First-principles data

Crystal	Space group	Theory	Heat of formation [eV/atom]
PrOBr	P4/nmm, No. 129	r²SCAN	-3.14
BaAsF5	Pbcm	r²SCAN	-3.09